| formula | system | method | remark | C44 [GPa] | C55 [GPa] | C66 [GPa] |
|---|---|---|---|---|---|---|
| polar orthorhombic (Pca21) ZrO2 with Be on 3.12% of the cation sites and compensating vacancies on 1.56% of the O sites | (001) film, 0% biaxial strain, Zr31BeO63 SQS cell, single domain, axis 1 = long axis, axis 3 ∥ P (fluorite reference) | GGA-PBEsol | not checked against measurements | 75 | 67 | 105 |
| polar orthorhombic (Pca21) Hf0.5Zr0.5O2 with Ga on 6.25% of the cation sites and compensating vacancies on 1.56% of the O sites | (001) film, -2% biaxial strain, Hf15Zr15Ga2O63 SQS cell, single domain, axis 1 = long axis, axis 3 ∥ P (fluorite reference) | DFT-LDA | not checked against measurements | 78 | 83 | 129 |
| polar o-ZrO2 co-doped on the cation sublattice with Y (9.38%) and V (9.38%) | fully relaxed (zero stress), one Zr26Y3V3O64 SQS realization, single ferroelectric domain, Voigt axes 1 ∥ long lattice vector and 3 ∥ P counted from fluorite | DFT-LDA | not checked against measurements | 66 | 52 | 70 |
| polar o-Hf0.5Zr0.5O2 co-doped on the cation sublattice with La (6.25%) and Ta (6.25%) | (001) film, -2% biaxial strain, Hf14Zr14La2Ta2O64 SQS cell, single domain, axis 1 = long axis, axis 3 ∥ P (fluorite reference) | r²SCAN | not checked against measurements | 88 | 91 | 137 |